{"formula": "C4H8Li2O8", "sg": "P-1", "case": "(1-11) facet, terminated by H (out of C2H3) over HO, HO, O, C2H2 (out of C2H3) and H", "xc": "r²SCAN+rVV10", "isotropic surface stress f (tensile positive) [N/m]": 0.2}
{"formula": "FeGe2", "sg": "C2/m", "case": "(001) surface, ending in Ge over Fe", "xc": "r2SCAN", "isotropic surface stress f (tensile positive) [N/m]": 1.6}
{"formula": "DyP5", "sg": "P21/m", "case": "(10-1) surface, ending in 2 P over DyP2", "xc": "r2SCAN", "remark": "4f levels left out", "isotropic surface stress f (tensile positive) [N/m]": 0.4}
{"formula": "NbS2Sn", "sg": "P6_3/mmc", "case": "(10-10) facet, terminated by Nb over Sn2S4", "xc": "r2SCAN", "isotropic surface stress f (tensile positive) [N/m]": -0.2}
{"formula": "MgCu2-type Al2Tm", "case": "(110) facet, terminated by half a plane of Al over TmAl", "xc": "r2SCAN", "isotropic surface stress f (tensile positive) [N/m]": 0.8}
{"formula": "Cu2HgSe4Sn", "sg": "Pmn2_1", "case": "(110) facet, terminated by Se over Hg", "xc": "r²SCAN+rVV10", "isotropic surface stress f (tensile positive) [N/m]": -0.1}
{"formula": "Heusler Cu2InTi", "sg": "Fm-3m", "case": "(110) facet, terminated by Cu2InTi over Cu2InTi", "xc": "r2SCAN", "isotropic surface stress f (tensile positive) [N/m]": 2.8}
{"formula": "Mg2PdGa2", "sg": "C2/m", "case": "(20-1) surface, ending in Mg over MgGa", "xc": "r2SCAN", "isotropic surface stress f (tensile positive) [N/m]": 0.9}
{"formula": "Co2In4SnZr4", "sg": "P2/m", "case": "(001) facet, terminated by half a plane of Sn over ZrIn", "xc": "r2SCAN", "isotropic surface stress f (tensile positive) [N/m]": 1.4}
{"formula": "CaIn4Ni", "sg": "Cmcm", "case": "(010) facet, terminated by half a plane of In over In", "xc": "r2SCAN", "isotropic surface stress f (tensile positive) [N/m]": 0.7}
{"formula": "Ba2Bi", "sg": "I4/mmm", "case": "(101) facet, terminated by half a plane of Ba over Ba and Bi", "xc": "r²SCAN+rVV10", "isotropic surface stress f (tensile positive) [N/m]": 0.6}
{"formula": "In2PdSr", "sg": "Cmcm", "case": "(001) facet, terminated by In over SrPd", "xc": "r2SCAN", "isotropic surface stress f (tensile positive) [N/m]": 0.4}
{"formula": "Y2CrS4", "sg": "Pca21", "case": "(100) surface, ending in S over 2 S", "xc": "r2SCAN", "isotropic surface stress f (tensile positive) [N/m]": 0.5}
{"formula": "La3Ga4Al2", "sg": "C2/m", "case": "(100) surface, ending in half a plane of La over Ga", "xc": "r2SCAN", "isotropic surface stress f (tensile positive) [N/m]": 0.1}
{"formula": "NH4V(NH3)O(PO4)", "sg": "P21", "case": "(100) surface, ending in H over H and H", "xc": "r²SCAN+U+rVV10", "isotropic surface stress f (tensile positive) [N/m]": 0.5}
{"formula": "Cu2O", "sg": "I4_1/amd", "case": "(001) facet, terminated by Cu over O", "xc": "r2SCAN", "isotropic surface stress f (tensile positive) [N/m]": 1.3}